tetragonal La5Mg (#123) was studied in DFT-r2SCAN, where its net magnetic moment equals 0.00 μB/atom. Within r2SCAN+rVV10, cubic calcium metagermanate perovskite(211) (#221) is found to have a surface energy of 1.29 J/m2.